formula, system, method, remark, result
near-interface Al vacancy in Al2O3/Al0.25Ga0.75N(0001), "Al0.25Ga0.75N (0001) Ga-face against Al2O3, interface 1, 6.0 Å into Al0.25Ga0.75N, site bonded to 4 N", hybrid DFT (HSE06), one site in one model; a broken-symmetry spin state, "spin-only total magnetic moment of the supercell, charge state +1 0.00 μ_B; closest N–N distance across the vacancy at charge +1 3.53 Å; peak single-atom spin from Hirshfeld population analysis, on N, in the +1 charge state 0.76 μ_B"
interstitial O near the interface of amorphous SiO2 on amorphous InGaZnO4, "1.2 Å into the amorphous InGaZnO4 from interface 1, bonded to 1 In + 1 O at charge +2, bonded to 2 Ga + 1 In at charge -2", hybrid DFT (HSE06), one site in one model, "spin-only total magnetic moment of the supercell, charge state -1 1 μ_B; minimum bond length at the O atom (O–Ga bond), charge state -1 1.827 Å; IAO partial charge on O (charge state -1) -0.62 e; peak single-atom spin from Hirshfeld population analysis, on O, in the -1 charge state 0.48 μ_B"
"O vacancy whose neighbors include 2 N in place of 2 O, near the interface of a-ZrO2 on a-Al2O3", "0.1 Å deep in a-Al2O3, measured from interface 1", hybrid DFT (HSE06), one site in one model; the defect moves or rebonds away from this site, "spin-only total magnetic moment of the supercell, charge state 0 0.00 μ_B"
As vacancy near the interface of Al2O3 on an As-terminated GaAs(001) surface, "3.6 Å into the GaAs from interface 1, the upper As-terminated (001) face of GaAs against Al2O3, at a site bonded to 4 Ga", hybrid DFT (HSE06), one site in one model; the defect moves or rebonds away from this site, "spin-only total magnetic moment of the supercell, charge state 0 1 μ_B; closest Ga–Ga distance across the vacancy at charge 0 2.72 Å; peak single-atom spin from Hirshfeld population analysis, on Ga, in the 0 charge state 0.38 μ_B"
P vacancy near the interface between HfO2 and In-terminated InP(001), "at 8.0 Å into InP off interface 1, the cation-terminated InP (001) upper face bordering HfO2, with bonds to 4 In", hybrid DFT (HSE06), one site in one model, "spin-only total magnetic moment of the supercell, charge state +3 0.00 μ_B; closest In–In distance across the vacancy at charge +3 5.01 Å"
substitutional vanadium on the silicon site in the vicinity of the polar-face 4H-SiC/SiO2 interface, "1.3 Å deep in 4H-SiC from interface 2, SiO2 on the (000-1) C face, 4-fold C-coordinated site", hybrid DFT (HSE06), one site in one model, "spin-only total magnetic moment of the supercell, charge state -3 2 μ_B; minimum bond length at the V atom (V–C bond), charge state -3 2.019 Å; IAO partial charge on V (charge state -3) 1.08 e; peak single-atom spin from Hirshfeld population analysis, on V, in the -3 charge state 1.79 μ_B"
(V_N + Cl) near the interface of GaN(1-100) with overlying SiO2, "in the GaN, 0.5 Å away from interface 1", hybrid DFT (HSE06), one site in one model; its depth differs with its charge, "spin-only total magnetic moment of the supercell, charge state +1 1 μ_B; minimum bond length at the Cl atom (Cl–Si bond), charge state +1 2.154 Å; IAO partial charge on Cl (charge state +1) -0.10 e; peak single-atom spin from Hirshfeld population analysis, on Ga, in the +1 charge state 0.28 μ_B"
"near-interface Ge vacancy, HfO2/SiO2 on (001) Si0.75Ge0.25 strained to the Si lattice", "site 3.1 Å inside Si0.75Ge0.25 from interface 4, where the lower (001) face of Si0.75Ge0.25 meets SiO2, with 2 Ge and 2 Si nearest neighbours", hybrid DFT (HSE06), one site in one model, "spin-only total magnetic moment of the supercell, charge state +1 1 μ_B; d_min(Si-Ge) across the vacancy, q = +1 2.72 Å; peak single-atom spin from Hirshfeld population analysis, on Si, in the +1 charge state 0.54 μ_B"
"one C atom on free-standing monolayer h-BN, Stone–Wales defected", "incident from below and resting where it lands, relaxed defect with inequivalent faces", RPBE-D3(0) on r²SCAN+rVV10 geometries, bonds of the sheet break open; the atom heals the defect, total magnetic moment μ_tot (spin contribution) 2 μ_B
Ga_As near the Al2O3/cation-terminated In0.5Ga0.5As(001) interface, "at 8.0 Å into In0.5Ga0.5As off interface 1, the cation-terminated In0.5Ga0.5As (001) upper face bordering Al2O3, with bonds to 2 Ga and 2 In", hybrid DFT (HSE06), one site in one model, "spin-only total magnetic moment of the supercell, charge state +1 1 μ_B; d(Ga–Ga), shortest bond of the Ga atom, q = +1 2.415 Å; IAO partial charge on Ga (charge state +1) -0.08 e; peak single-atom spin from Hirshfeld population analysis, on Ga, in the +1 charge state 0.22 μ_B"
V_O + N near the interface of a-Al2O3 on a-InGaZnO4, "6.6 Å deep in a-InGaZnO4, measured from interface 2", hybrid DFT (HSE06), one site in one model; the defect moves or rebonds away from this site, "spin-only total magnetic moment of the supercell, charge state +4 1 μ_B; minimum bond length at the N atom (N–O bond), charge state +4 1.334 Å; IAO partial charge on N (charge state +4) -0.01 e; peak single-atom spin from Hirshfeld population analysis, on N, in the +4 charge state 0.50 μ_B"
an N vacancy with added H near the interface of Si3N4 on the polar faces of Al0.25Ga0.75N, "1.4 Å into the Al0.25Ga0.75N from interface 1, the metal face, (0001), of Al0.25Ga0.75N against Si3N4", hybrid DFT (HSE06), one site in one model; the passivant doesn't stay bonded at the defect; its depth differs with its charge, "spin-only total magnetic moment of the supercell, charge state +2 0.00 μ_B; minimum bond length at the H atom (H–N bond), charge state +2 1.031 Å; IAO partial charge on H (charge state +2) 0.31 e"
"near-interface Ga vacancy, Al2SiO5 on (0001) GaN", "GaN (0001) Ga-face against Al2SiO5, interface 1, 6.1 Å into GaN, site bonded to 4 N", hybrid DFT (HSE06), one site in one model, "spin-only total magnetic moment of the supercell, charge state 0 3 μ_B; closest N–N distance across the vacancy at charge 0 3.43 Å; peak single-atom spin from Hirshfeld population analysis, on N, in the 0 charge state 0.65 μ_B"
an As vacancy near the interface of pseudomorphic In0.5Al0.5As on In0.5Ga0.5As(001), "9.5 Å into the In0.5Ga0.5As from interface 2, at a site bonded to 2 Ga + 2 In", hybrid DFT (HSE06), one site in one model, "spin-only total magnetic moment of the supercell, charge state +3 0.00 μ_B; closest In–In distance across the vacancy at charge +3 4.97 Å"
interstitial O near the monoclinic HfO2(001)/amorphous SiO2 interface, "6.3 Å into the monoclinic HfO2 from interface 1, bonded to 3 Hf + 1 O at charge +2, bonded to 3 Hf at charge -2", hybrid DFT (HSE06), one site in one model; the defect moves or rebonds away from this site; its depth differs with its charge, "spin-only total magnetic moment of the supercell, charge state -2 0.00 μ_B; minimum bond length at the O atom (O–Hf bond), charge state -2 2.014 Å; IAO partial charge on O (charge state -2) -0.74 e"
S vacancy filled by CF in a freestanding 2H-WS2 monolayer, -, hybrid DFT (HSE06), "such sites, shapes and spins missed their lab check", "total spin moment, charge state +1 0.0 μ_B; total spin moment, charge state 0 1 μ_B; total spin moment, charge state -1 0.0 μ_B"